DFT results

a-MgSiO3, reaction Mg-O + H2 → Mg-H + H-O of one molecule with one Mg-O bond, 2.02 Å bond (low-product choice), Mg attacked with 5 O neighbours, leaving O with 1 Si and 2 Mg neighbours at 91° and 137° to the bond
functional: PBE0-D3(BJ) on r²SCAN+rVV10 geometries
remark: not checked against measurements; a learned potential made the glass; other bonds change too; the search is unsure in glasses with a metal; counted from a lower form of the glass
initial-state energy (molecule next to the bond) referenced to the free gas and the bare glass: -0.03 eV

amorphous SiO2 of ordinary density, built by bond switching, reaction Si-O + H2 → Si-H + H-O of one molecule with one Si-O bond, at one 1.64 Å bond picked for a low product, with the attacked Si bonded to 4 O, and the leaving O to 2 Si at an angle of 143° to the bond
functional: PBE0-D3(BJ) on r²SCAN+rVV10 geometries
remark: not checked against measurements; the glass is a bond-switching model
initial-state energy (molecule next to the bond) referenced to the free gas and the bare glass: -0.15 eV